{"formula": "amorphous InGaZnO4", "case": "Ga atom (neighbours O at 1.85, 1.85 and 1.87 Å; H at 1.59 Å; nearest metal Ga at 3.03 Å; 1.59 Å from the defect) at an O vacancy holding two H (charge 0; as two H on metals; the missing O was bonded to 1 In and 2 Ga; nearest metals Ga at 2.0 Å, Ga at 2.0 Å, In at 2.4 Å, Zn at 2.9 Å and Zn at 3.0 Å)", "xc": "LAK on r²SCAN geometries", "remark": "such values missed their lab check; a learned potential made the glass", "quadrupole coupling C_Q of ⁷¹Ga [MHz]": -9.3, "field-gradient asymmetry η": 0.32}